r²SCAN+rVV10 predicts that the reaction N-H* + Ru(tmm)(CO)3 → N-Ru(CO)3(tmm·H)* (Ru(tmm)(CO)3 = tricarbonyl(trimethylenemethane)ruthenium) at a full inhibitor layer of methanesulfonic acid (bound by MeSO3H + NH2* → CH3SO3* + NH3; 3.4 per nm²), less one molecule per cell, on a-Si3N4 surface bearing 4.3 NH2 groups and 4.3 NH groups per nm² (1.16 nm² supercell) (remark: not checked against measurements; its edge-sharing tetrahedra may be unusually reactive; one patch of a glass that a learned potential made; the slab has a lower form) has an energy of the transition state with respect to the separated reactants of 1.21 eV, an Ea from the adsorbed state of 1.87 eV, a shift of the transition-state energy by the inhibitor, inhibited less uninhibited surface, each at its best site of 0.83 eV and an E(adsorbed products) − E(separated reactants) of 0.70 eV.